Simulation summary

1. cubic In₄Sb₃As in P-43m: PET-OMat-S (machine-learned potential) isotropic shear modulus μ (Hill approximation) 18.73 GPa, modulus of elasticity (Hill average) 48.09 GPa, mixing enthalpy with respect to F-43m InAs and F-43m InSb 10.79 meV atom⁻¹, VRH Poisson's ratio 0.283, empirically predicted hardness H_V 2.829 GPa, longitudinal sound velocity v_l (polycrystalline) 3.397 km/s
2. Al3P2As in P3m1: PET-OMat-S (machine-learned potential) (remark: without LO-TO splitting) maximum zone-center phonon frequency (no LO-TO splitting) 427 cm⁻¹